Calculated properties

| Compound | Symmetry | System | Functional | Cell volume per atom [Å³ per atom] |
|---|---|---|---|---|
| FeCo4In5 | P4/mmm | - | SevenNet-l3i5 (machine-learned potential) | 15.5 |
| CoPt7 | Fm-3m | -1% biaxial strain in the (001) plane | DFT-PBEsol | 14.5 |